Calculated properties

Compound, Case, Functional, ΔE_sub [eV]
CdI2-type SiS2, "point defect Mo_Si, 1/9 substitution", rVV10, 0.60